Calculations on interstitial F at the Σ5 (310)[001] symmetric tilt grain boundary in fluorite CoSi2 (1.12 solute atoms per nm²) with RPBE (remark: not checked against measurements; a lower structure may exist) yield a segregation energy relative to the equivalent site in bulk CoSi2 (negative if bound), most stable site of -2.45 eV.